Computed values

[LDA] CdHgZnS3 (P3m1), -3.6% biaxial strain in the (0001) plane: V/N = 21.6 Å³/atom